{"compound": "trigonal GeSi3", "space_group": "P3m1", "system": "-0.5% uniaxial strain along [0001]", "method": "DFT-PBE", "directional harmonic mean hole mass ⟨1/mh*⟩⁻¹ [m0]": 0.207}
{"compound": "cubic indium zinc sulfide", "system": "on the lattice of CdIn2S4", "method": "DFT (LDA)", "directional harmonic mean hole mass ⟨1/mh*⟩⁻¹ [m0]": 0.983}
{"compound": "NaCl-type barium selenide", "system": "-0.5% uniaxial strain along [110]", "method": "TASK", "directional harmonic mean hole mass ⟨1/mh*⟩⁻¹ [m0]": 0.565}
{"compound": "tetragonal Li2CP2", "space_group": "I4/mmm", "method": "DFT (LDA)", "directional harmonic mean hole mass ⟨1/mh*⟩⁻¹ [m0]": 0.259, "C11 [GPa]": 35.71, "C12 [GPa]": 15.04, "C13 [GPa]": 21.49, "C33 [GPa]": 27.79}